DFT results

TaNbVN3 in Amm2, neutral V-on-Ta antisite, 30-atom cell, from the pure elements by GGA-PBE => formation energy 0.04 eV